First-principles data

α-quartz SiO2(10-10) hydroxylated with 7.6 vicinal silanols per square nanometre, reaction O-H* + SiH3(NiPr2) → O-SiH3* + HNiPr2 (first ligand exchange), 1.31 nm² slab cell by transition-state theory on r2SCAN+rVV10 (remark: this method missed its lab check on barriers) => log10 of the rate constant of crossing the barrier in s⁻¹ (from an intermediate, 100 °C) 11.4, log10 of the rate constant of crossing the barrier in s⁻¹ (from an intermediate, 200 °C) 11.7, log10 of the rate constant of crossing the barrier in s⁻¹ (from an intermediate, 300 °C) 11.9, log10 of the rate constant of crossing the barrier in s⁻¹ (from an intermediate, 400 °C) 12.0